First-principles data

| Crystal | Case | Theory | Remark | Result |
|---|---|---|---|---|
| V_O + 2 N (replacing 2 O beside the vacancy) near the a-InGaZnO4/a-SiO2 interface (model no. 2) | 3.2 Å into the a-InGaZnO4 from interface 1 | HISS | one site in one model; a metastable level in HSE06; the glass itself may hold the carrier; the defect moves or rebonds away from this site; includes a wider rearrangement of the stack; an unsure charge correction; the same calculation in HSE06 missed its lab check | (+4/+3) charge transition level above the VBM of amorphous InGaZnO4 3.19 eV |
| V_O+NH near the interface of amorphous Al2O3 on amorphous InGaZnO4 | 0.7 Å into the a-InGaZnO4 from interface 2 | TASK | one site in one model; one charge is only metastable; the glass itself may hold the carrier; the passivant doesn't stay bonded at the defect; includes a wider rearrangement of the stack; an unsure charge correction; the same calculation in HSE06 missed its lab check | (+4/+3) charge transition level above the VBM of amorphous InGaZnO4 -0.88 eV; (+4/+2) charge transition level above the VBM of amorphous InGaZnO4 -0.59 eV; (+3/+2) charge transition level above the VBM of amorphous InGaZnO4 -0.30 eV |